First-principles data

a free-standing ZrO2 slab (parent phase: monoclinic P21/c, orientation: (-111), cation layers: 6) (bare, doped with 1 Ce for Zr per 44 Å² cell, dopants in the outermost cation layer) was studied in PBEsol on r²SCAN+rVV10 geometries (remark: not checked against measurements), where its solution energy (taking up fluorite CeO2 and giving off monoclinic ZrO2) equals -0.111 eV per Ce and its change on doping in the vacuum-level step (face near the dopants minus far face) equals -0.36 eV.
Within one-shot HSE06 on r²SCAN+rVV10 orbitals and geometries, a free-standing (110) film of 6 cation layers cut from rutile (P42/mnm) TiO2 (2×1 cell, bare, doped with 1 Ce for Ti per 38 Å² cell, dopants in the second cation layer) (remark: not checked against measurements) is found to have a solution energy (taking up fluorite CeO2 and giving off rutile TiO2) of 1.826 eV per Ce.
Within r²SCAN on r²SCAN+rVV10 geometries, an isolated slab with 6 metal-atom layers built from bulk ferroelectric Pca21 Hf0.5Zr0.5O2 in the (001) orientation (polar axis c, Hf and Zr in alternate planes, 1×2 cell, with 2 × (OH⁻ added on the positive face and H⁺ added on the negative face), doped with 1 Ce for Hf per 53 Å² cell, dopants in the middle layers) (remark: not checked against measurements) is found to have a solution energy (taking up fluorite CeO2 and giving off monoclinic HfO2) of 0.513 eV per Ce.
a free-standing HfO2 slab (parent phase: monoclinic P21/c, orientation: (001), cation layers: 6) (2×1 cell, bare, doped with 1 Ce for Hf per 53 Å² cell, dopants in the second cation layer) was studied in LDA on r²SCAN+rVV10 geometries (remark: not checked against measurements), where its solution energy (taking up fluorite CeO2 and giving off monoclinic HfO2) equals 0.722 eV per Ce and its change on doping in the vacuum-level step (face near the dopants minus far face) equals -0.01 eV.